crystal, space group, functional, remark, energy relative to the composition-weighted average of TiNiGe and TiNiSi in their Pnma forms [meV per atom]
Ti₄Ni₄SiGe₃, "Pm, No. 6", RPBE, doubtful: it includes the strain energy of another functional's geometry, -0.185